{"compound": "RbK₂Bi", "space_group": "P6̄m2", "system": "Ba_K defect (next to 3 Bi and 6 K), substitution level 1/12", "method": "SevenNet-l3i5 (machine-learned potential)", "energy of substitution [eV]": -0.61}